Simulation summary

Within r2SCAN, the (100) surface of Tl2HfTe3 (P21/m) is found to have a surface formation energy of 0.13 J/m^2.
Within r2SCAN, the (20-21) surface of 2H-AuAlO2 (P63/mmc) (remark: may be polar) is found to have a surface formation energy of 1.22 J/m^2.
ScSeF (010) (#63) was studied in r2SCAN, where its surface formation energy equals 0.35 J/m^2.
Within r2SCAN, La3Ni6Al2 (310) (#229) is found to have a surface formation energy of 1.08 J/m^2.
Nd2Mn4Ir13 (02-21) (#160) was studied in r2SCAN, where its surface formation energy equals 2.10 J/m^2.
Within r2SCAN, Ti8W2Os (11-1) (#12) is found to have a surface formation energy of 2.22 J/m^2.
Within r2SCAN+rVV10, the (10-14) face of magnesium hafnate (MgHfO3) (#161) (remark: may be polar) is found to have a surface formation energy of 2.12 J/m^2.
Within r2SCAN+rVV10, ordered Sn0.9375Ge0.0625H4 (011) (#1) is found to have a surface formation energy of 0.09 J/m^2.
The (10-3) surface of Zr9O2N4 (C2/m) was studied in r2SCAN, where its surface formation energy equals 1.58 J/m^2.
Within r2SCAN, SrTi2O5 (111) (#62) is found to have a surface formation energy of 0.94 J/m^2.
Within r2SCAN, CaAl2Si2 (114) (#139) is found to have a surface formation energy of 0.59 J/m^2.
Y3MgN (211) (#221) was studied in r2SCAN, where its surface formation energy equals 1.34 J/m^2.